formula  system  method  remark  core-level Ga 2p binding-energy shift (relative to its element's mean in the defect-free film) [eV]
amorphous InGaZnO4  Ga atom (neighbours O at 1.82, 1.84, 1.84 and 1.90 Å; nearest metal In at 3.01 Å; 2.5 Å from the defect) at interstitial H (charge +1; as a hydroxyl; nearest metals Ga at 2.5 Å, Zn at 2.5 Å, Zn at 2.7 Å, Ga at 2.8 Å and Ga at 3.0 Å)  r²SCAN ΔSCF  not checked against measurements; a learned potential made the glass; includes a lasting rearrangement of the glass; without the cell's charged background, about 0.2 eV higher per unit of positive charge  0.24